{"formula": "Si(111) with one H on each top Si atom", "case": "etch step (*Si)SiBr3 + HF(g) + H2O(g) → *SiH + H2O(g) + SiBr3F(g) (HF breaking the last Si-Si back bond, with H2O as the proton's relay), 1.15 nm² cell", "xc": "rev-vdW-DF2//r2SCAN+rVV10", "remark": "r2SCAN+rVV10 missed its lab check on barriers; a higher saddle may lie on the way; the saddle covers only a later part of the step", "activation energy E_a, referenced to the adsorbed state [eV]": 1.88, "ΔE_TS (relative to the separated reactants) [eV]": 1.17}
{"formula": "α-cristobalite SiO2(101) with a single-silanol density of 4.9 × 10^14 cm⁻²", "case": "etch step (*O)3Si(OH) + HF(g) → (*O)3SiF + H2O(g) (HF replacing OH), 1.63 nm² cell", "xc": "RPBE//r2SCAN+rVV10", "remark": "r2SCAN+rVV10 missed its lab check on barriers", "activation energy E_a, referenced to the adsorbed state [eV]": 1.30, "ΔE_TS (relative to the separated reactants) [eV]": 0.90, "reverse activation energy from the adsorbed products [eV]": 1.34}
{"formula": "Si0.5Ge0.5(100)(2×1) with one H per dimer atom", "case": "etch step (*Ge)(*GeH)(*Si)SiH + H2O(g) + H2O(g) → (*Ge)(*GeH)(*Si)Si(OH) + H2(g) + H2O(g) (H2O replacing H, with a second H2O as the proton's relay), at a site where one Si atom starts bonded to H at 1.49, Si at 2.36, Ge at 2.40, Ge at 2.45 Å, 1.22 nm² cell", "xc": "RPBE//r2SCAN+rVV10", "remark": "r2SCAN+rVV10 missed its lab check on barriers; one random arrangement of the alloy", "activation energy E_a, referenced to the adsorbed state [eV]": 1.18, "ΔE_TS (relative to the separated reactants) [eV]": 1.30, "reverse activation energy from the adsorbed products [eV]": 1.62, "effective activation energy E_a,eff (largest uphill climb from any state to a later one, desorption included) [eV]": 1.30}
{"formula": "bare (100) face of TiN", "case": "reaction [C6H6N]* + RuCp2 → C5H5* + [C6H6N]Ru(C5H5) (RuCp2 = bis(cyclopentadienyl)ruthenium) at a full inhibitor layer of aniline (bound by aniline → C6H6N* + ½ H2; 4.5 per nm²), 1.78 nm² cell", "xc": "rev-vdW-DF2//r2SCAN+rVV10", "remark": "not checked against measurements; from a constrained structure, not a true saddle; its electronic state is in doubt", "activation energy E_a referenced to the adsorbed state [eV]": 5.11}
{"formula": "amorphous Si3N4 with 4.3 NH2 and 4.3 NH per nm²", "case": "reaction N-H* + Hf(MeCp)2Me2 → N-Hf(MeCp)Me2* + MeCpH (Hf(MeCp)2Me2 = dimethylbis(methylcyclopentadienyl)hafnium), 2.33 nm² cell", "xc": "optB88-vdW//r2SCAN+rVV10", "remark": "r2SCAN+rVV10 missed its lab check on barriers; its edge-sharing tetrahedra may be unusually reactive; one patch of a glass that a learned potential made; the slab has a lower form", "activation energy E_a referenced to the adsorbed state [eV]": 1.77, "saddle-point energy relative to the isolated reactants [eV]": 0.77}
{"formula": "hydroxylated monoclinic HfO2(-111), with 2.3 terminal OH and 2.3 bridging OH per nm²", "case": "reaction O-H* + O-HfCl3* → (O)2HfCl2* + HCl (later ligand exchange; following O-H* + HfCl4 → O-HfCl3* + HCl; the grafted Hf is bonded to two O and one OH of the surface), 1.31 nm² cell", "xc": "r2SCAN+rVV10", "remark": "this method missed its lab check on barriers", "E_act [eV]": 1.55, "reverse activation energy from the adsorbed products [eV]": 0.02, "maximum uphill energy along the full pathway through desorption, from any state to any later one [eV]": 2.13}